* Mg₄GaSn, (101) thin film, thickness ≈ 11 Å, indexed as {111} in the underlying cubic cell, Al substituted for the outermost Mg: MS1 calculated band gap 0.00 eV
* MnGaB (Cmmm), (110) surface, 11.1 Å film: MACE-MPA-0 (machine-learned potential) surface energy 2.05 J/m2